First-principles data

LAK on r2SCAN geometries run on reduced-density amorphous InGaZnO4 (ρ = 4.75 g cm⁻³), O atom (bonded to 3 In; 3.14 Å from the defect) at an O vacancy (charge +2; the missing O was bonded to 2 In and 1 Zn; nearest metals In at 2.2 Å, Zn at 2.3 Å, In at 2.4 Å, Ga at 3.2 Å and In at 3.5 Å) (remark: such values missed their lab check; a learned potential made the glass; includes a lasting rearrangement of the glass) finished: NQCC C_Q for ¹⁷O = 5.27 MHz
HSE06 on r2SCAN geometries run on amorphous oxide with a metal composition of In:Ga:Zn = 2:1:1, O atom (bonded to 3 In at 2.04 to 2.11 Å), melt-quench model no. 6, without defects (remark: such values missed their lab check; a learned potential made the glass) finished: NQCC C_Q for ¹⁷O = 5.36 MHz
r2SCAN run on a-In2O3, O atom (bonded to 3 In; 3.75 Å from the defect) at interstitial H (charge +1; as a hydroxyl; nearest metals In at 2.9 Å, In at 2.9 Å, In at 2.9 Å, In at 3.1 Å and In at 3.1 Å) (remark: such values missed their lab check; a learned potential made the glass) finished: NQCC C_Q for ¹⁷O = 5.94 MHz, EFG asymmetry parameter η = 0.26
r2SCAN run on amorphous In-Zn oxide (In:Zn = 5:1), O atom (bonded to 3 In and 1 Zn; 3.11 Å from the defect) at an O vacancy holding one H (charge +1; as H on metal; the missing O was bonded to 1 In and 2 Zn; nearest metals In at 1.8 Å, Zn at 2.1 Å, Zn at 2.7 Å, In at 3.6 Å and In at 3.6 Å) (remark: such values missed their lab check; a learned potential made the glass) finished: NQCC C_Q for ¹⁷O = -1.93 MHz, EFG asymmetry parameter η = 0.56
r2SCAN with semicore states run on amorphous ternary oxide containing gallium and zinc in a mole ratio of 2 to 1, O atom (bonded to 3 Ga at 1.85 to 2.20 Å), melt-quench model no. 2, without defects (remark: such values missed their lab check; a learned potential made the glass) finished: NQCC C_Q for ¹⁷O = 4.65 MHz
r2SCAN run on amorphous In-Ga-Zn oxide (In:Ga:Zn = 4:1:1), O atom (bonded to 1 In, 2 Ga and 1 Zn; 3.80 Å from the defect) at interstitial H (charge -1; as a hydroxyl; nearest metals Zn at 2.3 Å, Ga at 2.5 Å, In at 2.5 Å, Zn at 2.7 Å and Ga at 2.8 Å) (remark: such values missed their lab check; a learned potential made the glass; it may ionize in a larger cell; metals trap two of the electrons, and in HSE06 such forms are almost never as stable as charge +1) finished: NQCC C_Q for ¹⁷O = -2.36 MHz, EFG asymmetry parameter η = 0.77
HSE06 on r2SCAN geometries run on amorphous In-Ga oxide (In:Ga = 1:1), O atom (bonded to 1 In and 3 Ga; 3.30 Å from the defect) at an O vacancy (charge 0; the missing O was bonded to 3 In and 1 Ga; nearest metals Ga at 1.8 Å, In at 1.8 Å, In at 2.2 Å, In at 2.5 Å and Ga at 3.3 Å) (remark: such values missed their lab check; a learned potential made the glass) finished: NQCC C_Q for ¹⁷O = -3.27 MHz
HSE06 on r2SCAN geometries run on amorphous oxide with a metal composition of In:Ga:Zn = 1:3:2, O atom (bonded to 2 Ga and 2 Zn; 2.86 Å from the defect) at an O vacancy (charge 0; the missing O was bonded to 3 Ga; nearest metals Ga at 1.4 Å, Ga at 1.6 Å, Ga at 3.3 Å, Zn at 3.3 Å and Zn at 3.3 Å) (remark: such values missed their lab check; a learned potential made the glass) finished: NQCC C_Q for ¹⁷O = 3.05 MHz
r2SCAN run on amorphous oxide with a metal composition of In:Ga:Zn = 1:1:2, O atom (bonded to 1 In, 1 Ga and 1 Zn; 3.69 Å from the defect) at an O vacancy holding two H (charge +2; as one H on metal and a hydroxyl; the missing O was bonded to 2 In and 2 Zn; nearest metals Zn at 1.8 Å, In at 2.1 Å, In at 2.4 Å, Zn at 3.0 Å and Ga at 3.4 Å) (remark: such values missed their lab check; a learned potential made the glass) finished: NQCC C_Q for ¹⁷O = 4.39 MHz, EFG asymmetry parameter η = 0.26
HSE06 on r2SCAN geometries run on amorphous In-Ga-Zn oxide (In:Ga:Zn = 3:1:2), O atom (bonded to 2 In and 1 Zn; 3.60 Å from the defect) at an O vacancy (charge 0; the missing O was bonded to 1 In, 1 Ga and 2 Zn; nearest metals Ga at 1.8 Å, Zn at 1.9 Å, Zn at 2.4 Å, In at 2.5 Å and In at 3.4 Å) (remark: such values missed their lab check; a learned potential made the glass) finished: NQCC C_Q for ¹⁷O = 5.79 MHz
r2SCAN run on amorphous In-Ga-Zn oxide (In:Ga:Zn = 1:1:4), O atom (bonded to 1 In and 3 Zn; 3.97 Å from the defect) at an O vacancy holding one H (charge +1; as H on metal; the missing O was bonded to 1 Ga and 3 Zn; nearest metals Ga at 1.7 Å, Zn at 1.9 Å, Zn at 2.5 Å, Zn at 2.6 Å and Zn at 3.2 Å) (remark: such values missed their lab check; a learned potential made the glass; includes a lasting rearrangement of the glass) finished: NQCC C_Q for ¹⁷O = 1.86 MHz, EFG asymmetry parameter η = 0.66
r2SCAN with semicore states run on amorphous oxide with a metal composition of In:Ga:Zn = 4:2:3, O atom (bonded to 4 In at 2.09 to 2.28 Å), melt-quench model no. 5, without defects (remark: such values missed their lab check; a learned potential made the glass) finished: NQCC C_Q for ¹⁷O = -2.53 MHz
LAK on r2SCAN geometries run on amorphous In-Ga-Zn oxide (In:Ga:Zn = 10:1:1), O atom (bonded to 3 In at 2.05 to 2.15 Å), defect-free, quenched sample 1 (remark: such values missed their lab check; a learned potential made the glass) finished: NQCC C_Q for ¹⁷O = 3.32 MHz
LAK on r2SCAN geometries run on amorphous Ga-Zn oxide (Ga:Zn = 1:5), O atom (bonded to 3 Zn; to 4 Zn without the defect; 3.19 Å from the defect) at an O vacancy (charge +2; the missing O was bonded to 4 Zn; nearest metals Zn at 2.4 Å, Zn at 2.5 Å, Zn at 2.5 Å, Zn at 2.7 Å and Zn at 3.6 Å) (remark: such values missed their lab check; a learned potential made the glass) finished: NQCC C_Q for ¹⁷O = 3.32 MHz
r2SCAN run on amorphous ternary oxide containing gallium and zinc in a mole ratio of 1 to 1, O atom (bonded to 2 Ga and 1 Zn at 1.84 to 2.06 Å), melt-quench model no. 1, without defects (remark: such values missed their lab check; a learned potential made the glass) finished: NQCC C_Q for ¹⁷O = 5.67 MHz, EFG asymmetry parameter η = 0.30
LAK on r2SCAN geometries run on amorphous ternary oxide containing gallium and zinc in a mole ratio of 1 to 2, O atom (bonded to 2 Ga and 2 Zn; 3.33 Å from the defect) at an O vacancy (charge 0; the missing O was bonded to 1 Ga and 2 Zn; nearest metals Zn at 1.4 Å, Ga at 1.5 Å, Zn at 2.2 Å, Ga at 3.2 Å and Ga at 3.5 Å) (remark: such values missed their lab check; a learned potential made the glass) finished: NQCC C_Q for ¹⁷O = 3.52 MHz
r2SCAN run on a-Ga2O3, O atom (bonded to 3 Ga; 2.60 Å from the defect) at an O vacancy (charge +2; the missing O was bonded to 3 Ga; nearest metals Ga at 2.0 Å, Ga at 2.1 Å, Ga at 2.7 Å, Ga at 3.0 Å and Ga at 3.0 Å) (remark: such values missed their lab check; a learned potential made the glass) finished: NQCC C_Q for ¹⁷O = 4.29 MHz, EFG asymmetry parameter η = 0.59
r2SCAN run on amorphous ternary oxide containing indium and zinc in a mole ratio of 1 to 1, O atom (neighbours Zn at 1.94 Å (which has 4 O), In at 2.05 Å (5 O), Zn at 2.16 Å (4 O), In at 2.23 Å (6 O); 2.89 Å from the defect) at an O vacancy holding one H (charge +1; as H on metal; the missing O was bonded to 1 In and 3 Zn; nearest metals Zn at 1.9 Å, Zn at 2.0 Å, Zn at 2.2 Å, In at 2.4 Å and Zn at 3.0 Å) (remark: such values missed their lab check; a learned potential made the glass) finished: NQCC C_Q for ¹⁷O = -3.74 MHz, EFG asymmetry parameter η = 0.77
r2SCAN run on amorphous oxide with a metal composition of In:Ga:Zn = 2:2:1, O atom (bonded to 1 In, 1 Ga and 2 Zn at 1.88 to 2.18 Å), melt-quench model no. 5, without defects (remark: such values missed their lab check; a learned potential made the glass) finished: NQCC C_Q for ¹⁷O = 2.56 MHz, EFG asymmetry parameter η = 0.39
r2SCAN run on amorphous ternary oxide containing indium and gallium in a mole ratio of 3 to 1, O atom (bonded to 4 In; 3.54 Å from the defect) at an O vacancy (charge 0; the missing O was bonded to 4 In; nearest metals In at 1.9 Å, In at 2.1 Å, In at 2.3 Å, In at 3.0 Å and Ga at 3.2 Å) (remark: such values missed their lab check; a learned potential made the glass; it may ionize in a larger cell) finished: NQCC C_Q for ¹⁷O = 1.76 MHz, EFG asymmetry parameter η = 0.41